Simulation summary

Ag<sub>2</sub>GeTe<sub>2</sub>Se (Cmc2<sub>1</sub>), Cu<sub>Ge</sub> / the study of a defect in DD-RSH-CAM (in r²SCAN+rVV10's lattice) / donor level below the CBM (DD-RSH-CAM) 0.82 eV / acceptor charge transition level (CTL) of the defect above E<sub>V</sub> in DD-RSH-CAM 0.52 eV / deepest defect level from the nearest band edge (DD-RSH-CAM) 0.32 eV